According to DFT (r2SCAN), KCu3Si4O12 (C2/m) has a calculated bandgap of 0.00 eV.